Calculated properties

r2SCAN+D3(BJ) gives stannite Ag2CdGeSe4 an average electron effective mass of 0.06 m₀. N12 predicts that a Ti6CoCu(100) slab (No. 139) (10.5 Å slab) (remark: doubtful: it includes the strain energy of another functional's geometry) has a surface energy of 2.03 J/m2. rSCAN gives LiAgGa2S4 (No. 82) (remark: doubtful) a hole eff. mass (directional harmonic avg.) of 1.804 m₀. DFT (PBEsol) predicts that a V3Cr3Ge2(10-10) slab (No. 155) (7.5 Å slab) has a nearest-neighbor distance averaged over all atoms of 2.301 angstrom, a slab thickness between the outermost nuclei of 6.168 angstrom and a shortest interatomic distance of 2.136 angstrom. r2SCAN meta-GGA gives a rhombohedral NaN3(10-10) slab (8.4 Å slab) a valence band maximum below the vacuum level of 4.12 eV. DFT-LDA gives a sheet of NbS2F2 (P-1) (1 layer) a valence band maximum below the vacuum level of 5.70 eV. DFT (PBEsol) gives Pb on the W site in D019 WIr3 (substitution level 1/6) a D(E) averaged from about 0.4 eV below to about 0.4 eV above EF of 0.488 states/eV per atom. PET-MAD-S 1.6 (machine-learned potential) predicts that a neutral Ga-site vacancy in In3Ga2P2Sb3 (No. 5) (30-atom supercell, referenced to the pure elements) has an E_form of 2.74 eV.